Simulation summary

Calculations on Mn5Si3-type Zr$_{5}$Si$_{3}$ (P6$_{3}$/mcm) with r2SCAN, from the Fermi surface yield an average unscreened plasma frequency of 2.78 eV.

Calculations on Na3Cu4Se4 (C2/m) with r2SCAN+rVV10, from the Fermi surface yield an average unscreened plasma frequency of 2.31 eV.

Calculations on Fe2CuGe (F-43m) with r2SCAN, from the Fermi surface yield an average unscreened plasma frequency of 2.95 eV.

Calculations on AuSe$_{6}$Cl$_{2}$ (P$\bar{1}$) with r2SCAN, from the Fermi surface yield an average unscreened plasma frequency of 2.18 eV.

Calculations on CaCu$_{2}$Ge$_{2}$ (I4/mmm) with r2SCAN, from the Fermi surface yield an average unscreened plasma frequency of 6.01 eV.

With r2SCAN, from the Fermi surface, we obtain for BiPt2O4 (I41/a) an average unscreened plasma frequency of 2.50 eV.

With r2SCAN, from the Fermi surface, we obtain for LuNiIrB (P1) an average unscreened plasma frequency of 2.17 eV.

Calculations on BaAg$_{2}$CuTe$_{3}$ (P2$_{1}$/m) with r2SCAN, from the Fermi surface yield an average unscreened plasma frequency of 3.42 eV.